{"formula": "InGa3Se2S2", "sg": "P3m1", "case": "substitutional Zn impurity at the In site, 1 out of 4", "xc": "MACE-MPA-0+D3(BJ) (machine-learned potential)", "substitution energy [eV]": 0.0}
{"formula": "AlIn3N4", "sg": "P-43m", "case": "substitutional Ge impurity at the Al site, 1 out of 4", "xc": "r2SCAN meta-GGA", "remark": "doubtful", "substitution energy [eV]": 2.9}
{"formula": "HfSnSe4", "sg": "P-3m1", "case": "I substituting for Se (next to 3 Hf), 1 in 16", "xc": "WC", "remark": "doubtful: it includes the strain energy of another functional's geometry", "substitution energy [eV]": 0.0}
{"formula": "In4Al2As5Sb", "sg": "P1", "case": "substitutional Ge impurity at the Al site (site 1 of 2), 1 out of 4", "xc": "PET-OMat-S (machine-learned potential)", "substitution energy [eV]": 1.2}